First-principles data

At the DFT-r2SCAN level, CsNb$_2$O$_5$(OH) (Cc, #9) shows a net moment of 0.00 μB per atom.

According to r²SCAN+rVV10, LuZnSi (P$\bar{6}$m2, #187) has a net moment of 0.00 μB per atom.